[DFT (PBE)] Al6NP5 (#157): lattice constant a = 6.494 Å, lattice constant c = 6.131 Å, density = 2.453 g/cm³, mean distance to the nearest neighbour = 2.186 Å, mean distance from Al to its nearest neighbour = 2.088 Å
[SevenNet-l3i5 (machine-learned potential)] hexagonal CdSe, (11-20) surface plane, t_film = 4.3 Å: surface energy = 0.20 J/m²
[r2SCAN+D3(BJ)] SeSiZn3 (#156), 2D sheet, 1L: density of states within about 0.2 eV of the Fermi level = 0.163 states/eV per atom
[r2SCAN+D3(BJ)] alpha-Ga2O3 (#167): hole mass (harmonic mean over directions) = 1.366 m_e